First-principles data

KMgSb [P4/nmm, tetragonal], -3% biaxial strain in the (001) plane, other dimensions held
functional: PET-OMat-S (machine-learned potential)
remark: without LO-TO splitting
highest zone-center phonon: 272 cm⁻¹